ditungsten boride (W$_2$B) (space group I4/mcm, tetragonal), germanium incorporated on the tungsten sublattice (GeW), substituted fraction x = 1/16
functional: PBEsol
density of states within about 0.4 eV of the Fermi level: 0.499 states/eV per atom

YRhPtSi$_2$ (space group I$\bar{4}$m2, tetragonal), neutral rhodium interstitial (Rh$_{\mathrm{i}}$), 25-atom supercell
functional: r2SCAN+SOC
density of states within about 0.4 eV of the Fermi level: 0.444 states/eV per atom